According to LDA, Pd2Al3Sn (Pn-3m) (remark: doubtful: it includes the strain energy of another functional's geometry) has an enthalpy of mixing ΔH_mix from the Fm-3m end members PdAl2 and PdSn2 of 21.07 meV per atom.
According to PBEsol, AgZrZn2 (Amm2) (remark: without LO-TO splitting) has a highest phonon wavenumber at q = 0 (without LO–TO splitting) of 235 cm^-1.
At the EAM (force field) level, MoPd3 (R-3m) (+4.5% shear strain between [1-100] and [11-20]) shows a wavenumber of the lowest-lying optical phonon at the Brillouin zone centre (negative if imaginary) of 51.24 cm^-1.
At the HISS level, AlVPd2 (P4/mmm) shows an average volume per atom of 14 A^3/atom.